First-principles data

With r²SCAN+rVV10, we obtain for zinc blende GaN with Be on 4.17% of the cation sites and Hf on 4.17% of the cation sites (stress-free, one quasi-random Ga44Be2Hf2N48 cell) (remark: the same calculation in HSE06 missed its lab check) a computed VBM–CBM gap (counting any defect levels) of 2.21 eV.
With HSE06 on r²SCAN geometries, we obtain for an O atom (bonded to 1 In and 2 Ga; 3.45 Å from the defect) at an O vacancy holding one H (charge +1; as H on metal; the missing O was bonded to 1 In and 2 Ga; nearest metals Ga at 1.7 Å, Ga at 1.8 Å, In at 2.6 Å, Ga at 3.3 Å and In at 3.7 Å) in a-In-Ga-O (cation ratio In:Ga = 1:5) (remark: such values missed their lab check; a learned potential made the glass) a ¹⁷O QCC (C_Q) of 3.90 MHz.
Calculations on Mn on Ga's site next to S on N's site in wurtzite GaN (P63mc) (charge +1, Cs symmetry, local vibrational mode: the highest of 3, in a phonon gap) with r2SCAN (remark: its lab check passed, but had no case like this) yield an isotopic shift of the harmonic frequency on replacing the defect's ³²S with ³⁴S of -9.1 1/cm.
Calculations on interstitial hydrogen near the interfaces of SiO2 with the two polar faces of Al0.25Ga0.75N (1.5 Å into the a-SiO2 layer from interface 1 with the (0001) metal face of Al0.25Ga0.75N, bonds to 1 N when charged +1, to 1 Al when charged -1) with HSE06 (remark: one site in one model) yield a M_tot (spin) for charge state -1 of 0.00 μ_B, a shortest interatomic distance from the H atom to a bonded neighbour, Al, charge state -1 of 1.544 Å and a Q(H) from IAO analysis, charge state -1 of -0.21 e.
With r2SCAN, we obtain for an O atom (bonded to 2 In and 1 Zn; 3.46 Å from the defect) at an O vacancy holding one H (charge -1; as H on metal; the missing O was bonded to 2 In and 2 Zn; nearest metals In at 1.7 Å, Zn at 1.9 Å, In at 2.1 Å, Zn at 2.4 Å and Ga at 3.4 Å) in melt-quenched amorphous InGaZnO4 (quench rate 3 K/ps) (remark: such values missed their lab check; a learned potential made the glass; it may ionize in a larger cell; metals trap two of the electrons, and in HSE06 such forms are almost never as stable as charge +1) a ¹⁷O QCC (C_Q) of 5.76 MHz and an asymmetry η_Q of the quadrupole coupling tensor of 0.36.
With r²SCAN molecular dynamics, we obtain for the recoil ejection of AlF from the surface of initially bare Al(110), then modified (added F: 8.9 per nm²) (kick along the outward normal to the group AlF as a whole with ligands that it shared with its neighbours, which has 7 Al-Al and 1 F-Al bonds to the surface and whose Al lies 4.31 Å below the highest atom, 0.90 nm² cell at 0 K, one trajectory after a recoil of 6.032 eV) an AlF displacement along the outward normal at t = 592.42 fs of 6.53 Å and an AlF displacement along the outward normal at t = 621.84 fs of 7.01 Å.
With DD-RSH-CAM, we obtain for Be replacing Al in yttrium aluminum nitride (YAl3N4) (No. 8) (chemically ordered alloy, 2a site, 4 N neighbors, mean bond length 1.92 Å) (remark: this charge state isn't settled) a shortest Be–N bond length, q = +3 of 1.63 Å, a magnitude of the Be displacement from its lattice site for defect charge +3 of 0.44 Å, a shortest Be–N bond length, q = +2 of 1.65 Å, a magnitude of the Be displacement from its lattice site for defect charge +2 of 0.36 Å, a shortest Be–N bond length, q = 0 of 1.65 Å and a magnitude of the Be displacement from its lattice site for defect charge 0 of 1.04 Å.
With PBEsol + non-self-consistent spin-orbit coupling on rescaled r²SCAN geometries, we obtain for a suspended (0001)-oriented film, 1.08 nm in thickness, of osmium (Os) (No. 194) (thickness: 5 atomic layers, top-side adsorbate: ordered N at 7.7 atoms/nm², temperature: 300 K, transport direction: [1-100]) (remark: not checked against measurements) a ballistic conductance per unit width of 16.1 G₀/nm, a ballistic conductance per unit cross-sectional area of 1.16 ×10¹⁵ S/m², a ballistic conductance per unit area normalised by its bulk value of 1.06, a conductivity relative to bulk at the same constant relaxation time of 0.718 and a ballistic conductance ratio G/G_clean (same crystallographic direction) of 0.771.
With LAK with a full core hole on r²SCAN geometries, we obtain for an O atom (neighbours Zn at 1.88 Å (which has 4 O), Zn at 1.90 Å (4 O), Zn at 1.94 Å (4 O)) in a-In-Zn-O (cation ratio In:Zn = 1:5) (pristine structure from quench run 6, 1 eV line broadening, absolute energy scale set by the measured peak of ZnO) (remark: not checked against measurements; a learned potential made the glass) a σ_peak (O K-edge absorption, 1st of 3 peaks) of 0.93 Mb, an O K-edge absorption cross section at the 2nd of 3 peaks of 0.57 Mb and an oxygen K-edge X-ray absorption cross section at peak 3 of 3 of 0.55 Mb.
Calculations on Ru replacing Zn in zinc monoxide (ZnO) (total spin moment of 5 μB in the +1 charge state and 4 μB in the 0 charge state) with r2SCAN (remark: one charge would lose its carrier to a band) yield a mass-weighted atomic displacement between the relaxed +1 and 0 charge states of 4.06 amu^½ Å and a maximum ionic displacement between the +1 and 0 charge states of 0.33 Å.
Calculations on a Cl atom (bonded to C; one of 2 alike) of intact adsorbed CCl4 on bare (111)-oriented copper surface (coverage 1.14 × 10¹⁴ cm⁻²) with r²SCAN on r²SCAN+rVV10 geometries (remark: at best metastable, as a reacted form is lower) yield an atoms-in-molecules (AIM) charge on Cl in the ground state of -0.12 e and a range (max − min) of Cl 2p3/2 shifts over like atoms in the initial-state approximation of 0.10 eV.
Calculations on an I atom (bonded to Hf) of intact adsorbed HfI4 on anatase TiO2(001) hydroxylated to 4.7 terminal OH groups/nm² (coverage 0.78 × 10¹⁴ cm⁻²) with PBEsol ΔSCF on r²SCAN+rVV10 geometries (remark: its lab check passed, but had no case like this; the real surface's full reconstruction is left out) yield an I 3d5/2 binding energy (referenced to the vacuum level of the adsorbate-free surface, calibrated to one measured line) of 624.52 eV.
With HSE06 on r²SCAN geometries, we obtain for an O atom (bonded to 2 Ga and 2 Zn; 3.57 Å from the defect) at an O vacancy (charge 0; the missing O was bonded to 2 Ga and 2 Zn; nearest metals Zn at 2.1 Å, Ga at 2.2 Å, Ga at 2.2 Å, Zn at 2.3 Å and Ga at 3.5 Å) in amorphous Ga-Zn oxide (Ga:Zn = 2:1) (remark: such values missed their lab check; a learned potential made the glass) a ¹⁷O QCC (C_Q) of -3.14 MHz.
With r2SCAN, we obtain for a suspended (10-10)-oriented film, 2.99 nm in thickness, of intermetallic Pt2Al3 (No. 164) (25-layer slab, Al-terminated on both sides) a relaxed interlayer distance between layers 1 and 2 from the top of 1.197 Å, a relaxed interlayer distance between layers 2 and 3 from the top of 1.208 Å and a relaxed interlayer distance between layers 3 and 4 from the top of 1.161 Å.
Calculations on decomposition of Ir(CO)* to Ir* + CO* on Si-terminated IrSi(011), axes b < a < c, pre-dosed with 15.3 Si per nm² (A = 1.57 nm²) with harmonic transition-state theory on rev-vdW-DF2 (remark: this method missed its lab check on clean surfaces' barriers; the surface itself rearranges; an adsorbed state may be short-lived; the barrier may be far too high, as the path may not begin at the reactant's lowest pose; the layer is metastable; only an estimate, as no saddle converged) yield a log10 of the reverse rate coefficient in s⁻¹ per surface site at 300 °C, for unit coverages of the reacting species of 11.9.
With r²SCAN+rVV10, we obtain for a loss peak (mostly the O-H stretch of hydrogen-bonded OH bonded to Si) in the infrared difference spectrum (after less before, reacting groups only, field normal to the surface, 20 cm-1 line width) of the step O-HfCl3* + glycol → O-HfCl2(OCH2CH2OH)* + HCl (earlier: HfCl4 binds at O-H and loses Cl as HCl) on Q³ α-cristobalite SiO2(101) surface (4.9 SiOH nm⁻²) (simulation cell of 1.6 nm²) (remark: not checked against measurements; the product may have lower forms) a loss of infrared intensity per cell, expressed as that of a single line of equal height of 110 km/mol.
Calculations on the band of the antisymmetric N-H stretch of weakly hydrogen-bonded NH2 bonded to Hf and Si (the higher in wavenumber of 2 such; one mode per cell) at the reacting site after the step N-H* + N-HfCl3* → (N)2HfCl2* + HCl (earlier: HfCl4 binds at N-H and loses Cl as HCl) on β-Si3N4(0001) with surface densities of 6.0 nm⁻² for NH2 and 6.0 nm⁻² for NH (simulation cell of 1.5 nm²) with rev-vdW-DF2 (remark: not checked against measurements; the product may have lower forms) yield an IR intensity per cell with the field normal to the surface of 6.7 km/mol.
Calculations on the transition state for diffusion of Cl into the Si-terminated hexagonal MoSi2(10-11) surface (1.4 Cl atoms per nm², between the lowest-energy surface and subsurface (depth ≤ 2.15 Å) sites) with rev-vdW-DF2 (remark: the saddle leads to a state with a displaced host atom) yield a largest host-lattice atomic displacement u_max of 1.00 Å and an elastic strain energy stored in the host lattice of 4.68 eV.
Calculations on an In atom (bonded to 5 O; 3.55 Å from the defect) at interstitial H (charge +1; as a hydroxyl; nearest metals Zn at 2.4 Å, In at 2.8 Å, In at 2.8 Å, In at 2.9 Å and In at 3.2 Å) in a-In-Zn-O (cation ratio In:Zn = 2:1) with r2SCAN (remark: not checked against measurements; a learned potential made the glass; without the cell's charged background, about 0.2 eV higher per unit of positive charge; with the core hole its sign may differ) yield an In 1s binding energy shift without final-state effects, relative to the In average in the defect-free film of -0.42 eV and an initial-state contribution to the In 1s binding energy shift, referenced to the same atom with no defect present of -0.06 eV.
With RPBE, we obtain for Co (Fm-3m) (in tension along [110], other stresses relaxed) (remark: past the first instability in PBEsol) a true stress at 6.2% tensile strain of 9.30 GPa, a true stress at 6.8% tensile strain of 9.34 GPa, a true stress at 7.5% tensile strain of 9.25 GPa, a true stress at 8.1% tensile strain of 9.11 GPa, a true stress at 8.8% tensile strain of 8.89 GPa and a true stress at 10% tensile strain of 7.66 GPa.
Calculations on the gas-phase dissociative ionization e⁻ + VCl3(SMe) → VCl2(SMe)⁺ (rearranged) + Cl + 2 e⁻ with CCSD(T)//ωB97X-D3(BJ) (remark: not checked against measurements; some of this molecule's thresholds have a large triples correction) yield a thermodynamic threshold (T = 0 K) of 11.85 eV.
With ωB97X-D3(BJ), we obtain for the first-order saddle point on the gas-phase protolysis pathway from Ru(OH)F4 + H2O to Ru(OH)2F3 + HF (on the quartet potential energy surface) an imaginary-mode wavenumber (magnitude) of 330 1/cm, a net Hirshfeld charge on the first reactant moiety of -0.04 e and an excess of spin-up over spin-down electrons on the first reactant's atoms of 2.93.
With B3LYP-D4/C-PCM, we obtain for the third transition state in the aqueous cleavage of the Al-N bond of Al(OH)2(H2O)-NHAl(OH)2(H2O) (a cluster model of AlN) by oxalic acid (3 further explicit waters, etchant at 1 mol/L, a path on which the metal first binds the new group; at this point: Al-N breaks) an Al–N distance to the leaving group of 3.257 Å and an abs(ν_imag) of 53 1/cm.
Calculations on the reaction In-O + HBr → In-Br + H-O of one molecule with one In-O bond in a-In2O3 (In–O bond length 2.06 Å (one bond, chosen for a low-energy TS), attacked In 5-fold coordinated by O, leaving O 3-fold coordinated by In, bond angles 119° and 122° relative to the reacting bond, structure without the molecule, before it comes) with r²SCAN+rVV10 (remark: a learned potential made the glass) yield a Bader charge on In at the site of attack of 1.91 e and a Bader charge on the leaving O atom of -1.27 e.